Calculated properties

Task: estimate the PBE result for orthorhombic CsTiOSe [Pmm2].
Answer: density of states within about 0.2 eV of the Fermi level 0.490 states/eV per atom, mean Fermi velocity 2.216 10⁵ m/s, spin polarisation near the Fermi level 66.46 % and largest spin moment on one atom 0.968 μB

Task: estimate the LDA result for monoclinic Ni2Cu3 [C2/m] (-1% uniaxial deformation along [100]) (remark: doubtful: the average over energy may be far from the value at the Fermi level itself, and can even change the other way).
Answer: density of states within about 0.2 eV of the Fermi level 0.818 states/eV per atom

Task: estimate the PBE result for orthorhombic platinum digermanide (PtGe2) [Pnnm].
Answer: density of states within about 0.2 eV of the Fermi level 0.363 states/eV per atom

Task: estimate the PBEsol result for SrFeNC2 [P4/mmm].
Answer: density of states within about 0.2 eV of the Fermi level 0.801 states/eV per atom, spin polarisation near the Fermi level -47.58 % and largest spin moment on one atom 0.412 μB